Simulation summary

| crystal | space group | case | functional | remark | result |
|---|---|---|---|---|---|
| zirconium vanadium antimonide ZrVSb | I4/mmm, #139 | - | r2SCAN+SOC | - | near-Fermi-level density of states (DOS, window half-width ≈ 0.2 eV) 0.566 states/eV per atom |
| Sr-Mg-In compound SrMg2In | F-43m, #216 | - | LDA (VWN) | doubtful | near-Fermi-level density of states (DOS, window half-width ≈ 0.2 eV) 0.447 states/eV per atom; mean Fermi velocity ⟨vF⟩ 6.890 10⁵ m/s |
| HfTiTaPd | P4mm | - | AM05+SOC | - | near-Fermi-level density of states (DOS, window half-width ≈ 0.2 eV) 0.874 states/eV per atom; mean Fermi velocity ⟨vF⟩ 3.737 10⁵ m/s |
| Mg-Cu-In compound Mg3Cu2In | P4/mmm, #123 | +1.5% equibiaxial strain in (001) | MS0 | - | near-Fermi-level density of states (DOS, window half-width ≈ 0.2 eV) 0.293 states/eV per atom |
| Ti-V-Cu compound Ti2VCu | P4_2/mmc, #131 | with the lattice vectors of Ti2VAu | WC | - | near-Fermi-level density of states (DOS, window half-width ≈ 0.2 eV) 1.024 states/eV per atom |
| TiMoSi2 | Pmm2 | - | MGGAC | - | near-Fermi-level density of states (DOS, window half-width ≈ 0.2 eV) 0.417 states/eV per atom; mean Fermi velocity ⟨vF⟩ 5.674 10⁵ m/s |
| Pt2CoAl3 | P4/mmm | - | PBEsol | - | near-Fermi-level density of states (DOS, window half-width ≈ 0.2 eV) 0.530 states/eV per atom; arithmetic mean of the Voigt and Reuss shear moduli 68.22 GPa; Hill-averaged Young's modulus 183.9 GPa; elastic stiffness coefficient c11 281.0 GPa; elastic stiffness coefficient c12 145.9 GPa; elastic stiffness coefficient c13 178.3 GPa |
| Sc3P2Se | Immm, #71 | with the lattice vectors of Sc3As2Se | OFR2 | - | near-Fermi-level density of states (DOS, window half-width ≈ 0.2 eV) 0.321 states/eV per atom |
| hafnium tantalum vanadium germanide HfTaV2Ge2 | P4mm, #99 | - | PBEsol | - | near-Fermi-level density of states (DOS, window half-width ≈ 0.2 eV) 0.405 states/eV per atom; arithmetic mean of the Voigt and Reuss shear moduli 64.02 GPa; Hill-averaged Young's modulus 172.4 GPa; elastic stiffness coefficient c11 232.4 GPa; elastic stiffness coefficient c12 213.3 GPa; elastic stiffness coefficient c13 109.4 GPa |
| BaIrRhO6 | P312 | +1% uniaxial strain along [0001], other dimensions held | LDA | - | near-Fermi-level density of states (DOS, window half-width ≈ 0.2 eV) 0.679 states/eV per atom; E_strained − E_unstrained 0.446 meV atom⁻¹; tension-positive uniaxial stress 0.913 GPa |
| B19 MoIr | Pmma, #51 | - | HSE06 | - | near-Fermi-level density of states (DOS, window half-width ≈ 0.2 eV) 0.529 states/eV per atom; mean Fermi velocity ⟨vF⟩ 6.662 10⁵ m/s |
| Hf4CN3 | Cmmm, #65 | - | AM05 | - | near-Fermi-level density of states (DOS, window half-width ≈ 0.2 eV) 0.264 states/eV per atom |
| Nb-Pt compound NbPt2 | Immm, #71 | applied [100]–[001] shear of +4.5% | HISS | - | near-Fermi-level density of states (DOS, window half-width ≈ 0.2 eV) 0.381 states/eV per atom; mean Fermi velocity ⟨vF⟩ 8.489 10⁵ m/s; E_strained − E_unstrained 8.379 meV atom⁻¹; shear stress 3.745 GPa |
| Rh-Ru-Al compound RhRu2Al3 | P4/mmm, #123 | - | M06-SX | - | near-Fermi-level density of states (DOS, window half-width ≈ 0.2 eV) 0.241 states/eV per atom |
| Ir-Ni compound Ir2Ni | P-3m1, #164 | +2% [11-20] uniaxial strain, lateral dimensions fixed | LDA | - | near-Fermi-level density of states (DOS, window half-width ≈ 0.2 eV) 1.360 states/eV per atom; mean Fermi velocity ⟨vF⟩ 3.793 10⁵ m/s; maximum site-projected spin moment 0.000 μ_B |
| calcium rhodium aluminum silicide CaRhAl4Si2 | P4/mmm, #123 | with the lattice vectors of SrRhAl4Si2 | HSE12s | - | near-Fermi-level density of states (DOS, window half-width ≈ 0.2 eV) 0.178 states/eV per atom |